Simulation summary

Crystal  Space group  Theory  Electron-phonon resistivity at 77 K in the Ziman approximation [μΩ-cm]
Nb3Te  Pm-3n  the Boltzmann equation for a metal (r2SCAN, scaled by Ziman's formula, with PBEsol's spin-orbit correction)  5.03